DFT results

r2SCAN+rVV10 gives SiH2Br2 [Fdd2] a hole mass (along c) of 2.1 m_e, a hole mass (along b) of 3.4 m_e and a hole mass (along a) of 3.7 m_e.
DFT-r2SCAN predicts that PrB2O4Cl [P-1] has a hole mass (at 8° from the normal to the ac plane) of 0.94 m_e and a hole mass (at 2° from a) of 8.7 m_e.